ωB97X-D3(BJ) predicts that the protonolysis reaction RhHCl2(g) + H2(g) → RhH2Cl(g) + HCl(g) has an internuclear separation of the reacting Rh–Cl bond in the first reactant of 2.19 Å, a Mayer's bond order for the reacting rhodium-chlorine bond in the first-listed reactant of 1.07, a Hirshfeld stockholder charge of the first reactant's rhodium atom of 0.44 e, an interatomic distance of the second reactant's H–H bond involved in the reaction of 0.76 Å and a Mayer bond order for the H-H bond of the second reactant that undergoes reaction of 1.00.

r2SCAN with a full core hole gives an O atom (neighbours Zn at 1.93 Å (which has 4 O), Zn at 1.97 Å (4 O), Zn at 2.01 Å (5 O), Zn at 2.01 Å (4 O)) in amorphous indium gallium zinc oxide with an atomic ratio of In:Ga:Zn = 1:1:4 (non-defective cell, melt-quench realization 5, spectrum broadened by 1 eV, photon energies calibrated using the experimental ZnO peak) (remark: such values missed their lab check; a learned potential made the glass) a photon energy at which the O K-edge absorption cross section first reaches 0.25 Mb of 531.79 eV, a normalized first moment of the O K-edge XAS spectrum over 528–548 eV of 538.95 eV, a X-ray absorption peak energy Ep (O K edge, 1st of 3 peaks) of 533.4 eV, an O K-edge XAS peak position (peak 2 of 3) of 536.8 eV and a hν at O K-edge XAS peak 3 of 3 of 541.7 eV.

r2SCAN+rVV10 predicts that a shorted capacitor of polar (Pca21) Hf0.5Zr0.5O2 (111) between Rh(111) electrodes (6 cation planes thick, ordered alloy, fcc Rh strained to fit the film, abrupt single-domain model, polarization counted from cubic fluorite, polarized from bottom to top, with one O vacancy just above cation plane 4 from the bottom (by its place in the cubic fluorite), on a site that is fourfold in the bulk, one per 45 Å², neutral cell, planes counted from the interface that the polarization points away from) (remark: not checked against measurements) has a plane-resolved DOS at E = EF in cation plane no. 1 of 0.052 per eV per cation, a plane-resolved DOS at E = EF in cation plane no. 2 of 0.0040 per eV per cation, a plane-resolved DOS at E = EF in cation plane no. 3 of 0.032 per eV per cation, a plane-resolved DOS at E = EF in cation plane no. 4 of 0.38 per eV per cation, a plane-resolved DOS at E = EF in cation plane no. 5 of 0.15 per eV per cation and a plane-resolved DOS at E = EF in cation plane no. 6 of 0.090 per eV per cation.

optB88-vdW//rev-vdW-DF2 predicts that C2H5(ads) → CH3(ads) + CH2(ads) on HfSi(210) (Si termination, cell axes b < c < a) (remark: the same calculation in rev-vdW-DF2 missed its lab check) has an activation barrier relative to the adsorbed reactant of 1.34 eV.

r2SCAN meta-GGA gives the 42 In atoms in amorphous In-Ga-Zn oxide (In:Ga:Zn = 3:1:1) (defect-free, quenched sample 8) (remark: not checked against measurements; a learned potential made the glass) an initial-state In 1s core-level shift (CLS) from the mean binding energy of all In sites, averaged over the 21 with 5 O nearest neighbours of 0.06 eV and an initial-state In 1s core-level shift (CLS) from the mean binding energy of all In sites, averaged over the 19 with 6 O nearest neighbours of -0.07 eV.

transition-state theory on rev-vdW-DF2//r2SCAN+rVV10 predicts that the etch step (*N)2(*NH)SiF + HF(g) + H2O(g) → (*N)2SiF2···*NH2 + H2O(g) (HF adding across the Si-N back bond (to *NH), with H2O as the proton's relay; biaxially strained by -4%) on β-phase Si3N4 (0001) surface functionalized with NH2 at 6.0 groups/nm² and NH at 6.0 groups/nm² (1.38 nm² surface cell) (remark: r2SCAN+rVV10 missed its lab check on barriers; other bonds change too; the products lie above the transition state) has a log10(k/s⁻¹) for barrier crossing from the adsorbed state at 25 °C of -12.6, a log10(k/s⁻¹) for barrier crossing from the adsorbed state at 250 °C of -1.9 and a log10(k/s⁻¹) for barrier crossing from the adsorbed state at 600 °C of 3.7.

HSE06 ΔSCF on r2SCAN+rVV10 geometries predicts that a surface Hf atom (bonded to 6 O; 0.8 Å below the adsorbate-free surface's top heavy atom) beside intact adsorbed SiMe3Cl on pristine (001) facet of m-HfO2 (adsorbate coverage of 0.95 per nm²) (remark: its lab check passed, but had no case like this; the surface is metastable, as it has a lower form; its calibration, in a metal, may not carry over; at best metastable, as a reacted form is lower; a bond of the surface opens; less sure for a transition metal in a compound) has a binding energy Eb of the hafnium 4f7/2 level with respect to the vacuum level of the surface without adsorbates (calibrated to one measured line) of 21.89 eV.

r2SCAN+rVV10 gives the band of the C-O stretch of O bonded to C and two Mo (the higher in wavenumber of 2 such; one mode per cell) at the reacting site after the step CoCp(CO)2 → Co(C5H5)(CO)* + CO* on clean Mo(110) (cell area 1.1 nm²) (remark: not checked against measurements; the product may have lower forms) an IR intensity per cell from the dynamic dipole normal to the surface of 15 km/mol.

DFT-LDA gives perovskite BaZrO3 with 1 Si for Zr in 8 formula units (stress-free, space group P1, pseudocubic axes a ≤ b ≤ c) (remark: the same calculation in PBEsol on the r2SCAN+rVV10 structure missed its lab check) an ε∞,aa of 4.90, a high-frequency dielectric constant along b of 4.90 and a clamped-ion dielectric constant in the c direction of 4.90.

HSE06 on r2SCAN geometries predicts that an H atom (of a hydroxyl; nearest O at 0.987 and 1.84 Å; its O has Ga at 2.02 Å (which has 6 O), Zn at 2.08 Å (4 O)) at interstitial H (charge +1; as a hydroxyl; nearest metals Zn at 2.3 Å, Ga at 2.5 Å, Ga at 2.6 Å, In at 2.6 Å and In at 2.9 Å) in amorphous indium gallium zinc oxide with an atomic ratio of In:Ga:Zn = 2:1:3 (remark: such values missed their lab check, which had only other elements; a learned potential made the glass) has a C_Q (e²qQ/h) of ²H of 0.227 MHz and a quadrupolar asymmetry parameter ηQ of 0.03.

r2SCAN + defect scattering theory gives one excess Ta atom in tetragonal ditantalum silicide (Ta2Si) (I4/mcm) (in a Si site, the original Si pushed off it) (remark: not checked against measurements; less reliable, as a host atom has left its site; spin-orbit coupling would change it) a Tr(Δρ0)/(3c) (c → 0) of 78.8 μΩ cm per at.%, a dilute-limit defect resistivity per at.% for current along a of 89.8 μΩ cm per at.% and a Δρ0,c per at.% in the dilute limit of 56.9 μΩ cm per at.%.

HSE06 hybrid DFT gives an Ir_Ga center in monoclinic indium gallium zinc oxide (InGaZnO4) (P2/m) (Ga and Zn ordered in rows, charge 0, spin 1, about Cs symmetry, nucleus: O with 1 Ga at 1.86 Å, 1 Zn at 1.99 Å and 1 Ir at 2.02 Å, 2.02 Å from the atom with the most spin, mean of 2 alike) a ¹⁷O A-tensor eigenvalue of smallest magnitude of -13.0 MHz, a ¹⁷O HFC principal value Aii (second largest in magnitude) of -25.5 MHz, a largest-magnitude principal value of the ¹⁷O hyperfine tensor of -29.1 MHz and a core-polarization contribution to the ¹⁷O isotropic hyperfine coupling constant of 6.38 MHz.

HSE06 hybrid DFT gives Ge_Si–Vac_Si in zinc blende carborundum (in the lowest-energy configuration along its migration path) (remark: a rival form or path lies close; not checked against measurements) a trace of the relaxation volume tensor for q = -1, EF at the VBM of 5.5 Å^3 and a relaxation volume at charge -1, Fermi level at the bottom of the conduction band of 5.9 Å^3.

DD-RSH-CAM predicts that a Rh_Zr center in hafnium zirconate (HfZrO4) (Cmmm) has a zero-phonon line for electron capture in charge state 0 of 4.33 eV, a structural relaxation energy after a defect of charge 0 captures an electron of 0.96 eV, an average vibrational quantum for electron capture by a centre of charge 0 of 82 meV, a lower bound on the HR factor for electron capture at charge 0 of 11.8, a classical barrier for nonradiative electron capture in the 0 charge state of 2.96 eV and a peak emission energy Eem for electron capture at charge 0 (if radiative) of 3.37 eV.

PW6B95-D3(BJ)//ωB97X-D3(BJ) predicts that the product complex of the vapor-phase ligand redistribution NbH3F2 + SiH4 → NbH4F + SiH3F (singlet spin state) (remark: not checked against measurements) has a ΔH_298 with respect to the isolated reactants of -2.4 kJ mol⁻¹.

r2SCAN meta-GGA predicts that an O atom (bonded to 2 In and 1 Ga; 3.27 Å from the defect) at an O vacancy (charge +2; the missing O was bonded to 3 In; nearest metals In at 2.7 Å, In at 2.7 Å, Ga at 2.8 Å, In at 2.9 Å and In at 3.2 Å) in non-crystalline In-Ga oxide of metal composition In:Ga = 1:1 (remark: such values missed their lab check; a learned potential made the glass) has an electric quadrupole coupling constant C_Q of the O-17 nucleus of 5.37 MHz and a quadrupolar asymmetry parameter ηQ of 0.13.